First-principles data

[r²SCAN] SrAl2O4 (space group P21): high-frequency dielectric constant ε_∞ (r2SCAN) = 2.77
[r²SCAN] CsErW2O8 (space group C2/c): high-frequency dielectric constant ε_∞ (r2SCAN) = 4.25
[r²SCAN] Ba2TaN3 (space group C2/c): high-frequency dielectric constant ε_∞ (r2SCAN) = 5.68
[r²SCAN] Mg3ZnO4 (space group Pm-3m): high-frequency dielectric constant ε_∞ (r2SCAN) = 3.43
[r²SCAN] Sr2Mg(BO3)2 (space group C2/m): high-frequency dielectric constant ε_∞ (r2SCAN) = 3.02
[r²SCAN] inverse spinel MgIn2S4 (space group Imma): high-frequency dielectric constant ε_∞ (r2SCAN) = 6.21
[r²SCAN] Ag2SiO3 (space group P212121): high-frequency dielectric constant ε_∞ (r2SCAN) = 4.37
[r²SCAN] Sb4Te3Se3 (space group Pmc21): high-frequency dielectric constant ε_∞ (r2SCAN) = 17.17
[r²SCAN] Pb15Tm8SnSb8O48 (space group P1): high-frequency dielectric constant ε_∞ (r2SCAN) = 5.13
[r²SCAN] ScInS3 (space group I41/amd): high-frequency dielectric constant ε_∞ (r2SCAN) = 6.34
[r²SCAN] GeCN3H6I3 (space group P21/c): high-frequency dielectric constant ε_∞ (r2SCAN) = 3.91
[r²SCAN] MgZn2Se3 (space group Cc): high-frequency dielectric constant ε_∞ (r2SCAN) = 5.56